WGaP in C2, +3% biaxial strain in the (001) plane; r2SCAN; density of states within about 0.2 eV of the Fermi level: 0.294 states/eV per atom; energy relative to the unstrained cell: 20.50 meV/atom; mean in-plane stress, positive in tension: 7.314 GPa
MoRh in Cmmm, No. 65, at the lattice parameters of NbRh; PBEsol; density of states within about 0.2 eV of the Fermi level: 0.951 states/eV per atom; mean Fermi velocity: 3.274 10⁵ m/s
In2BiSb in P21/m, No. 11, +1.5% isotropic strain within the (100) plane; HSE12s; density of states within about 0.2 eV of the Fermi level: 0.229 states/eV per atom
Sc2TaCo2 in Cmmm, No. 65; HSE06; density of states within about 0.2 eV of the Fermi level: 0.530 states/eV per atom
Ni7Sn in P-6m2, No. 187, (0001) biaxial strain, ε_∥ = -3.6%, ε_⊥ = 0; SCAN+rVV10; density of states within about 0.2 eV of the Fermi level: 0.937 states/eV per atom; spin polarisation near the Fermi level: -58.74 %; largest spin moment on one atom: 0.737 μB
La3B2C2N2 in C2/m; rMS-RPBEl; density of states within about 0.2 eV of the Fermi level: 0.223 states/eV per atom
RbSnTe2 in I4/mcm, No. 140, at the lattice parameters of KSnTe2; optB86b-vdW; density of states within about 0.2 eV of the Fermi level: 0.325 states/eV per atom
RhPt2AlGa in Cmmm, No. 65, +2.4% isotropic strain within the (100) plane; r2SCAN; density of states within about 0.2 eV of the Fermi level: 0.280 states/eV per atom; mean in-plane stress, positive in tension: 6.843 GPa
Pd2Fe3Ni2 in R3m, No. 160; r2SCAN; density of states within about 0.2 eV of the Fermi level: 0.877 states/eV per atom; spin polarisation near the Fermi level: -67.94 %; largest spin moment on one atom: 3.124 μB
Sr2RuSe4 in I4/mmm, No. 139; r2SCAN; density of states within about 0.2 eV of the Fermi level: 0.764 states/eV per atom
ZrMo2Se4Te2 in Cm, No. 8; BEEF-vdW; density of states within about 0.2 eV of the Fermi level: 0.510 states/eV per atom
BiRuF6 in R-3, No. 148; MS-PBEl; density of states within about 0.2 eV of the Fermi level: 0.905 states/eV per atom; spin polarisation near the Fermi level: -100 %; largest spin moment on one atom: 0.827 μB